Simulation summary

Formula  Space group  System  Theory  Remark  Electron effective mass [m_e]
BiSSbTe2  P2/m, #10  -  HSE06+D3(BJ)  doubtful: the gap is so narrow that the bands may be inverted  0.07
Ag2InGaO4  R-3m  1 + 1 superlattice  mBEEF  -  0.32
RbNaCdS2  I-4m2  -  EV93  -  0.31
K2PtSSe  C2/c, #15  -  PBEsol  -  0.54
Hf2S4Se6Sn3  P3m1, #156  -  HSE06+D3(BJ)  -  0.45
Cs2SiClBr5  I4mm  -  r²SCAN  -  0.53
LiZrIrSn  F-43m  -  PBEsol  -  0.53
CaGeMg  F-43m, #216  -  HSE06  -  0.33
PbMg4SeTe4  I4/mmm  -  HSE06  -  0.27
As2Cs2K2Zn  R-3m, #166  -  r²SCAN  -  0.28
F6In2Ti  C2/m, #12  -  r²SCAN  doubtful: it relaxed to a cell whose proportions differ from the given one's by over 8%  2.04
SrCa2Te3  P-3m1  -  PBEsol  -  0.33
HgCu2SiS2Se2  Fmm2  -  PBEsol  -  0.10
NbS4Y  P2/c, #13  -  vdW-DF2  -  1.20
GaInTe5  I-4, #82  -  LDA  doubtful  0.17
Mg2Cd3SeTe4  R3m  -  PBEsol  -  0.09